Q: What does PBEsol+SOC give for the (100) surface of SrCo2PAs [I4mm] (3.8 Å film)?
A: The work function is 4.57 eV.

Task: estimate the HISS result for PdSnS [Pca21].
Answer: calculated smallest direct gap 0.596 eV

Q: What does rev-vdW-DF2 give for HfSe6Ti2 [P-31c, No. 163]?
A: The energy of formation is -1.21 eV per atom.

Task: estimate the r²SCAN+SOC result for Zr2Nb2WC5 [Cm].
Answer: density of states within about 0.4 eV of the Fermi level 0.293 states/eV per atom

Task: estimate the PET-MAD-S 1.6 (machine-learned potential) result for the neutral titanium vacancy (V_Ti) in TiW3 [Fm-3m, No. 225] (32-atom supercell, W-rich conditions).
Answer: defect formation energy 3.76 eV

Task: estimate the GGA-PBEsol result for HfNSnZn [Cmcm, No. 63].
Answer: bulk modulus 63 GPa

Q: What does r²SCAN give for La5Ag3 [P4/mmm]?
A: The density of states within about 0.4 eV of the Fermi level is 1.162 states/eV per atom.

Task: estimate the GGA-PBEsol result for Ba4Mg3Cd [Im-3m].
Answer: density 3.990 g/cm³, mean distance to the nearest neighbour 3.675 Å, lattice constant a 8.488 Å, mean distance from Mg to its 8 nearest neighbours 3.675 Å and mean distance from Cd to its 8 nearest neighbours 3.675 Å

Task: estimate the PET-MAD-S 1.6+D3(BJ) (machine-learned potential) result for Mo3ReS10Ta [Cm, No. 8] (remark: without LO-TO splitting).
Answer: top optical phonon 420 cm⁻¹

Q: What does r²SCAN+SOC give for SiTaV [P4/nmm, No. 129]?
A: The density of states within about 0.2 eV of the Fermi level is 0.509 states/eV per atom.

Task: estimate the AM05 result for Sn substituting for Al in Zr2V3Al [R-3m] (1 in 4) (remark: doubtful: it includes the strain energy of another functional's geometry).
Answer: substitution energy -0.14 eV

Q: What does HSE give for Ba3CaO6Sr2 [C2, No. 5] (remark: doubtful: two programs disagree under PBEsol)?
A: The calculated band gap is 3.95 eV.